Calculations on silicon incorporated on the gallium sublattice next to a gallium monovacancy in zinc-blende gallium(III) phosphide (charge 0, spin 1, about Cs symmetry, nucleus: P with 3 Ga at 2.35 Å, with the most spin, mean of 2 alike) with PBEsol on HSE06 geometries (remark: the isotropic part lacks core polarization; in a test radical the isotropic part was over 25% off the all-electron value) yield an isotropic component of the phosphorus-31 hyperfine tensor of 183 MHz and a b(³¹P) (A∥ = a + 2b) of 74.8 MHz.
Calculations on N on P's site next to a vacancy of In in zinc-blende InP (F-43m) (charge -2, spin 1/2, about Cs symmetry, nucleus: P with 4 In at 2.56 to 2.58 Å, 4.06 Å from the atom with the most spin, mean of 2 alike) with r²SCAN on HSE06 geometries (remark: the isotropic part lacks core polarization) yield an isotropic component of the phosphorus-31 hyperfine tensor of 42.0 MHz and a b(³¹P) (A∥ = a + 2b) of 15.5 MHz.
With PBEsol on HSE06 geometries, we obtain for lanthanum incorporated on the hafnium sublattice next to phosphorus incorporated on the silicon sublattice in zircon-type hafnium orthosilicate (charge +1, spin 1/2, about C2v symmetry, nucleus: P with 4 O at 1.53 to 1.54 Å, part of the defect, 5.31 Å from the atom with the most spin) (remark: not a gapped ground state in this method; the isotropic part lacks core polarization; in a test radical the isotropic part was over 25% off the all-electron value) an isotropic component of the phosphorus-31 hyperfine tensor of -0.65 MHz and a b(³¹P) (A∥ = a + 2b) of -0.11 MHz.
Calculations on phosphorus incorporated on the silicon sublattice in zircon-type ZrSiO₄ (charge 0, spin 1/2, about Cs symmetry, nucleus: P with 4 O at 1.52 to 1.55 Å, part of the defect, 3.69 Å from the atom with the most spin) with r²SCAN on HSE06 geometries (remark: this charge is never the stable one; the isotropic part lacks core polarization) yield an isotropic component of the phosphorus-31 hyperfine tensor of 7.50 MHz and a b(³¹P) (A∥ = a + 2b) of 4.43 MHz.